First-principles data

r2SCAN+rVV10 with HSE06 band edges gives monoclinic ZrO2 (11-1) deposited on cubic K2PtCl6 (100) a VBM of ZrO<sub>2</sub> relative to K<sub>2</sub>PtCl<sub>6</sub> of 0.79 eV and a CBM of ZrO<sub>2</sub> relative to K<sub>2</sub>PtCl<sub>6</sub> of 3.06 eV.
r2SCAN gives SiO<sub>2</sub>/Si(001) interface with Sb substituted for Si, modeled with a dimer (0.84×10¹⁴ atoms/cm²) (remark: a nearly equal site gives another shift; an idealized interface; this method failed its lab check) an interfacial segregation energy (Si bulk reference) of -0.14 eV.
HSE06 with spin–orbit coupling predicts that In0.4375Al0.375Ga0.1875As/In0.125Al0.75Ga0.125As0.75Sb0.25 on InP(001) has a CBM of In<sub>0.125</sub>Al<sub>0.75</sub>Ga<sub>0.125</sub>As<sub>0.75</sub>Sb<sub>0.25</sub> relative to In<sub>0.4375</sub>Al<sub>0.375</sub>Ga<sub>0.1875</sub>As of 0.473 eV, a VBM of In<sub>0.4375</sub>Al<sub>0.375</sub>Ga<sub>0.1875</sub>As relative to In<sub>0.125</sub>Al<sub>0.75</sub>Ga<sub>0.125</sub>As<sub>0.75</sub>Sb<sub>0.25</sub> of -0.105 eV, a computed E<sub>g</sub>(In<sub>0.4375</sub>Al<sub>0.375</sub>Ga<sub>0.1875</sub>As) of 1.199 eV and a computed E<sub>g</sub>(In<sub>0.125</sub>Al<sub>0.75</sub>Ga<sub>0.125</sub>As<sub>0.75</sub>Sb<sub>0.25</sub>) of 1.568 eV.
r2SCAN+rVV10 predicts that a film of FeCo(110) on FeAl<sub>6</sub>(001) has a work of interfacial separation of 4.03 J/m2, a shortest interatomic distance across the interface of 2.39 Å and a contact potential of 0.69 eV.
r2SCAN+rVV10 with HSE06 band edges predicts that CaPtO<sub>3</sub>(110) on an InTaO<sub>4</sub>(110) substrate has a VBM of CaPtO<sub>3</sub> relative to InTaO<sub>4</sub> of 1.36 eV and a CBM of CaPtO<sub>3</sub> relative to InTaO<sub>4</sub> of -0.89 eV.
r2SCAN+rVV10 gives a film of Ag(100) on Ba<sub>2</sub>In<sub>2</sub>O<sub>5</sub>(100) a shortest interatomic distance across the interface of 2.06 Å and an interfacial dipole shift of -0.38 eV.
r2SCAN predicts that Re2P on ZnO(000-1) has an interfacial energy γ of 1.69 J/m2.
r2SCAN gives a largely disordered Ba/amorphous HfO<sub>2</sub> stack, with 2 interfacial O atoms per nm² (remark: a learned potential made the glass; this method failed its lab check) a WF_eff of 3.329 eV.
r2SCAN+rVV10 with HSE06 band edges gives Sc<sub>2</sub>O<sub>2</sub>S(0001) on a RbLuO<sub>2</sub>(0001) substrate a VBM of Sc<sub>2</sub>O<sub>2</sub>S relative to RbLuO<sub>2</sub> of -2.36 eV and a CBM of Sc<sub>2</sub>O<sub>2</sub>S relative to RbLuO<sub>2</sub> of -4.28 eV.
r2SCAN+rVV10 with HSE06 band edges predicts that P-3m1 Sc2C(01-11) on F-43m TbNiSb(110) (remark: this method failed a lab check: a barrier's change between two metals on one substrate; 4f levels left out) has an E<sub>c</sub> − E<sub>F</sub> at the interface of 0.18 eV and an E<sub>F</sub> − E<sub>v</sub> at the interface of 0.26 eV.
r2SCAN+rVV10 with HSE06 band edges gives Ba<sub>2</sub>SnO<sub>4</sub>(001) covered by ThSe(100) (remark: this method failed a lab check: a barrier's change between two metals on one substrate) an E<sub>c</sub> − E<sub>F</sub> at the interface of 0.10 eV and an E<sub>F</sub> − E<sub>v</sub> at the interface of 4.32 eV.
r2SCAN+rVV10 predicts that a film of fcc Co(111) on K<sub>2</sub>Se(111) has a shortest interatomic distance across the interface of 2.54 Å and an interfacial dipole shift of 4.39 eV.
r2SCAN gives ScGa3 on GaP(001) an interfacial energy γ of 0.58 J/m2.
r2SCAN with HSE06 band edges predicts that Sc on 6H-SiC(000-1) (remark: this method failed its lab check) has an E<sub>c</sub> − E<sub>F</sub> at the interface of 0.80 eV and an E<sub>F</sub> − E<sub>v</sub> at the interface of 2.10 eV.
HSE06 with spin–orbit coupling gives In<sub>0.75</sub>Ga<sub>0.25</sub>As/Al<sub>0.9375</sub>Ga<sub>0.0625</sub>As<sub>0.3125</sub>Sb<sub>0.6875</sub>, coherently strained to (001)-oriented In<sub>0.75</sub>Ga<sub>0.25</sub>As a CBM of Al<sub>0.9375</sub>Ga<sub>0.0625</sub>As<sub>0.3125</sub>Sb<sub>0.6875</sub> relative to In<sub>0.75</sub>Ga<sub>0.25</sub>As of 1.189 eV, a VBM of In<sub>0.75</sub>Ga<sub>0.25</sub>As relative to Al<sub>0.9375</sub>Ga<sub>0.0625</sub>As<sub>0.3125</sub>Sb<sub>0.6875</sub> of -0.144 eV, a computed E<sub>g</sub>(In<sub>0.75</sub>Ga<sub>0.25</sub>As) of 0.423 eV and a computed E<sub>g</sub>(Al<sub>0.9375</sub>Ga<sub>0.0625</sub>As<sub>0.3125</sub>Sb<sub>0.6875</sub>) of 1.469 eV.
r2SCAN+rVV10 gives a film of Cu(110) on Sr<sub>2</sub>SnS<sub>4</sub>(010) (remark: this method failed a lab check: work of separation) a work of interfacial separation of 0.91 J/m2.